First-principles data

formula & space group & case & theory & remark & result \\
\hline
ZrTi6N7 & I4/mmm & C substituting for N (site 1 of 4), 14.3% C & HSE & - & N(E) within ~0.4 eV of E$_{F}$ 0.293 states/eV per atom \\
Pt$_{2}$Al$_{3}$ & P$\bar{3}$m1, no. 164 & In replacing Pt, 8.33% In substitution & r²SCAN+SOC & - & N(E) within ~0.4 eV of E$_{F}$ 0.171 states/eV per atom \\
Zr2Nb5C3 & R-3m & neutral Zr vacancy, 40-atom cell & r²SCAN & - & N(E) within ~0.4 eV of E$_{F}$ 0.687 states/eV per atom \\
InSbSe & Pm, no. 6 & freestanding sheet, layer number N = 1 & HISS & doubtful & ionization potential 5.9 eV \\